Simulation summary

In-Ga-Zn oxide (amorphous, 3:1:1 metal atomic ratio), O atom (bonded to 2 In and 1 Ga; 3.14 Å from the defect) at an O vacancy (charge 0; the missing O was bonded to 3 In; nearest metals In at 1.7 Å, In at 1.9 Å, In at 2.0 Å, In at 3.6 Å and Zn at 3.7 Å)
functional: LAK on r²SCAN geometries
remark: such values missed their lab check; a learned potential made the glass
electric quadrupole coupling constant C_Q of the O-17 nucleus: 4.21 MHz

Ga-Zn-O in the amorphous phase (Ga:Zn at. ratio 1:5), O atom (bonded to 1 Ga and 3 Zn; 3.08 Å from the defect) at an O vacancy (charge 0; the missing O was bonded to 4 Zn; nearest metals Zn at 1.5 Å, Zn at 1.8 Å, Zn at 1.9 Å, Zn at 2.5 Å and Zn at 3.3 Å)
functional: LAK on r²SCAN geometries
remark: such values missed their lab check; a learned potential made the glass
electric quadrupole coupling constant C_Q of the O-17 nucleus: -2.88 MHz